a-InGaZnO4 (cooling rate 270 K/ps), Zn atom (neighbours O at 1.88, 1.96, 2.00 and 2.00 Å; nearest metal In at 3.07 Å; 2.68 Å from the defect) at interstitial H (charge 0; as H on metal; nearest metals Zn at 1.8 Å, Ga at 2.0 Å, Zn at 2.7 Å, In at 3.1 Å and Ga at 3.1 Å) / LAK on r2SCAN geometries (remark: a learned potential made the glass; the structure isn't a minimum in HSE06; this form is never the stable one in HSE06) / s contribution to the local spin moment in the PAW sphere -0.002 electrons / p-electron spin moment of the atom within its PAW sphere -0.002 electrons / d contribution to the atomic spin moment inside the PAW sphere 0.001 electrons
amorphous In-Ga-Zn oxide (In:Ga:Zn = 5:1:6), Zn atom (neighbours O at 1.99, 1.99, 2.00 and 2.05 Å; H at 1.96 Å; nearest metal Ga at 2.77 Å; 1.96 Å from the defect) at an O vacancy holding two H (charge +1; as two H on metals; the missing O was bonded to 4 Zn; nearest metals Zn at 1.8 Å, Zn at 1.9 Å, Zn at 1.9 Å, Zn at 2.1 Å and Ga at 3.5 Å) / HSE06 on r2SCAN geometries (remark: a learned potential made the glass; the structure isn't a minimum in HSE06; this form is never the stable one in HSE06) / s contribution to the local spin moment in the PAW sphere -0.002 electrons / p-electron spin moment of the atom within its PAW sphere 0.003 electrons / d contribution to the atomic spin moment inside the PAW sphere 0.017 electrons
amorphous InGaZnO_x (In/Ga/Zn molar ratio 1/3/2), In atom (neighbours O at 2.04, 2.10, 2.13 and 2.25 Å; nearest metal Ga at 3.07 Å; 2.04 Å from the defect) at an O vacancy (charge +1; the missing O was bonded to 2 In, 1 Ga and 1 Zn; nearest metals In at 2.0 Å, In at 2.0 Å, Ga at 2.2 Å, Zn at 2.5 Å and Zn at 3.6 Å) / HSE06 on r2SCAN geometries (remark: a learned potential made the glass; this form is never the stable one in HSE06) / s contribution to the local spin moment in the PAW sphere 0.038 electrons / p-electron spin moment of the atom within its PAW sphere 0.026 electrons / d contribution to the atomic spin moment inside the PAW sphere 0.006 electrons
indium gallium oxide (amorphous, 1 In per 2 Ga), In atom (neighbours O at 2.08, 2.10, 2.11, 2.14 and 2.25 Å; nearest metal Ga at 2.98 Å; 4.78 Å from the defect) at an O vacancy holding two H (charge +1; as H2; the missing O was bonded to 4 Ga; nearest metals Ga at 1.9 Å, Ga at 2.2 Å, Ga at 2.3 Å, Ga at 2.3 Å and Ga at 3.3 Å) / LAK on r2SCAN geometries (remark: a learned potential made the glass; this form is never the stable one in HSE06) / s contribution to the local spin moment in the PAW sphere 0.003 electrons / p-electron spin moment of the atom within its PAW sphere 0.002 electrons / d contribution to the atomic spin moment inside the PAW sphere 0.001 electrons
amorphous In-Ga-Zn oxide (In:Ga:Zn = 1:2:1), Zn atom (neighbours O at 1.96, 1.99, 2.04 and 2.11 Å; nearest metal Ga at 2.96 Å; 4.58 Å from the defect) at an O vacancy (charge +1; the missing O was bonded to 1 In and 2 Ga; nearest metals Ga at 1.8 Å, Ga at 2.3 Å, In at 3.3 Å, In at 3.3 Å and Ga at 3.5 Å) / HSE06 on r2SCAN geometries (remark: a learned potential made the glass; this form is never the stable one in HSE06) / s contribution to the local spin moment in the PAW sphere 0.002 electrons / p-electron spin moment of the atom within its PAW sphere 0.001 electrons / d contribution to the atomic spin moment inside the PAW sphere 0.001 electrons
amorphous In-Zn oxide (In:Zn = 1:3), O atom (neighbours Zn at 2.01 Å (which has 4 O), Zn at 2.03 Å (4 O), In at 2.20 Å (5 O), In at 2.32 Å (6 O); 3.14 Å from the defect) at an O vacancy (charge +1; the missing O was bonded to 4 Zn; nearest metals Zn at 1.9 Å, Zn at 2.1 Å, Zn at 2.3 Å, Zn at 2.4 Å and Zn at 3.4 Å) / LAK on r2SCAN geometries (remark: a learned potential made the glass; the structure isn't a minimum in HSE06; it may ionize in a larger cell; this form is never the stable one in HSE06) / s contribution to the local spin moment in the PAW sphere 0.004 electrons / p-electron spin moment of the atom within its PAW sphere 0.033 electrons
amorphous InGaZnO_x (In/Ga/Zn molar ratio 2/1/3), O atom (neighbours Zn at 1.99 Å (which has 4 O), In at 2.18 Å (5 O), In at 2.20 Å (4 O), In at 2.21 Å (6 O); 3.35 Å from the defect) at an O vacancy holding one H (charge 0; as H on metal; the missing O was bonded to 2 In and 2 Zn; nearest metals Zn at 1.9 Å, In at 2.0 Å, Zn at 2.0 Å, In at 2.5 Å and In at 3.5 Å) / LAK on r2SCAN geometries (remark: a learned potential made the glass; it may ionize in a larger cell; this form is never the stable one in HSE06) / s contribution to the local spin moment in the PAW sphere 0.014 electrons / p-electron spin moment of the atom within its PAW sphere 0.066 electrons
Ga2O3 in the amorphous state, Ga atom (neighbours O at 1.88, 1.88, 1.96 and 2.34 Å; H at 1.55 Å; nearest metal Ga at 2.99 Å; 1.55 Å from the defect) at an O vacancy holding one H (charge 0; as H on metal; the missing O was bonded to 3 Ga; nearest metals Ga at 1.7 Å, Ga at 1.9 Å, Ga at 2.5 Å, Ga at 3.3 Å and Ga at 3.3 Å) / HSE06 on r2SCAN geometries (remark: a learned potential made the glass; this form is never the stable one in HSE06) / s contribution to the local spin moment in the PAW sphere 0.016 electrons / p-electron spin moment of the atom within its PAW sphere 0.016 electrons / d contribution to the atomic spin moment inside the PAW sphere 0.007 electrons
gallium zinc oxide (amorphous, 1 Ga per 1 Zn), Zn atom (neighbours O at 1.94, 1.95, 1.98 and 2.11 Å; H at 1.90 Å; nearest metal Zn at 2.69 Å; 1.9 Å from the defect) at interstitial H (charge 0; as H on metal; nearest metals Zn at 1.7 Å, Zn at 1.9 Å, Ga at 3.1 Å, Zn at 3.4 Å and Ga at 3.6 Å) / HSE06 on r2SCAN geometries (remark: a learned potential made the glass; the structure isn't a minimum in HSE06; this form is never the stable one in HSE06) / s contribution to the local spin moment in the PAW sphere -0.011 electrons / p-electron spin moment of the atom within its PAW sphere -0.010 electrons / d contribution to the atomic spin moment inside the PAW sphere 0.049 electrons
amorphous In-Ga-Zn oxide (In:Ga:Zn = 1:1:2), Zn atom (neighbours O at 1.98, 1.98, 2.00 and 2.27 Å; nearest metal Ga at 2.83 Å; 2.04 Å from the defect) at an O vacancy (charge +1; the missing O was bonded to 1 In and 2 Zn; nearest metals Zn at 2.0 Å, Zn at 2.3 Å, In at 2.3 Å, Ga at 3.3 Å and Ga at 3.5 Å) / LAK on r2SCAN geometries (remark: a learned potential made the glass; it may ionize in a larger cell; this form is never the stable one in HSE06) / s contribution to the local spin moment in the PAW sphere 0.013 electrons / p-electron spin moment of the atom within its PAW sphere 0.004 electrons / d contribution to the atomic spin moment inside the PAW sphere 0.003 electrons
indium zinc oxide (amorphous, 1 In per 5 Zn), In atom (neighbours O at 2.13, 2.13, 2.15, 2.17 and 2.18 Å; nearest metal Zn at 2.97 Å; 5.35 Å from the defect) at an O vacancy (charge +1; the missing O was bonded to 4 Zn; nearest metals Zn at 1.9 Å, Zn at 1.9 Å, Zn at 2.0 Å, Zn at 2.1 Å and Zn at 3.5 Å) / LAK on r2SCAN geometries (remark: a learned potential made the glass; it may ionize in a larger cell; this form is never the stable one in HSE06) / s contribution to the local spin moment in the PAW sphere 0.001 electrons / p-electron spin moment of the atom within its PAW sphere 0.000 electrons / d contribution to the atomic spin moment inside the PAW sphere 0.000 electrons
gallium zinc oxide (amorphous, 1 Ga per 2 Zn), O atom (neighbours Ga at 1.85 Å (which has 4 O), Zn at 1.95 Å (4 O), Zn at 1.97 Å (4 O); 4.94 Å from the defect) at an O vacancy holding one H (charge 0; as H on metal; the missing O was bonded to 4 Zn; nearest metals Zn at 1.7 Å, Zn at 2.0 Å, Zn at 2.3 Å, Zn at 2.7 Å and Zn at 3.2 Å) / LAK on r2SCAN geometries (remark: a learned potential made the glass; it may ionize in a larger cell; this form is never the stable one in HSE06) / s contribution to the local spin moment in the PAW sphere 0.008 electrons / p-electron spin moment of the atom within its PAW sphere 0.050 electrons
gallium zinc oxide (amorphous, 5 Ga per 1 Zn), Ga atom (neighbours O at 1.82, 1.83, 1.87 and 1.88 Å; nearest metal Ga at 2.97 Å; 4.37 Å from the defect) at an O vacancy (charge +1; the missing O was bonded to 3 Ga; nearest metals Ga at 1.8 Å, Ga at 1.9 Å, Ga at 2.9 Å, Zn at 3.7 Å and Ga at 3.7 Å) / r²SCAN (remark: a learned potential made the glass; this form is never the stable one in HSE06) / s contribution to the local spin moment in the PAW sphere 0.003 electrons / p-electron spin moment of the atom within its PAW sphere 0.003 electrons / d contribution to the atomic spin moment inside the PAW sphere 0.001 electrons
amorphous InGaZnO_x (In/Ga/Zn molar ratio 2/1/2), H atom (neighbours Zn at 1.74 Å (which has 4 O), Zn at 1.95 Å (4 O); nearest O at 2.37 and 2.44 Å) with the most spin in its sphere at interstitial H (charge 0; as H on metal; nearest metals Zn at 1.7 Å, Zn at 2.0 Å, In at 3.1 Å, Ga at 3.1 Å and Zn at 3.3 Å) / r²SCAN (remark: a learned potential made the glass; the structure isn't a minimum in HSE06; this form is never the stable one in HSE06) / s contribution to the local spin moment in the PAW sphere 0.191 electrons
amorphous InGaZnO_x (In/Ga/Zn molar ratio 1/3/6), Ga atom (neighbours O at 1.82, 1.82 and 1.86 Å; nearest metal Ga at 2.63 Å; 2.13 Å from the defect) at an O vacancy (charge +1; the missing O was bonded to 2 Ga and 1 Zn; nearest metals Ga at 1.1 Å, Ga at 2.1 Å, Zn at 2.4 Å, Zn at 3.1 Å and Zn at 3.6 Å) / LAK on r2SCAN geometries (remark: a learned potential made the glass; this form is never the stable one in HSE06) / s contribution to the local spin moment in the PAW sphere 0.039 electrons / p-electron spin moment of the atom within its PAW sphere 0.086 electrons / d contribution to the atomic spin moment inside the PAW sphere 0.018 electrons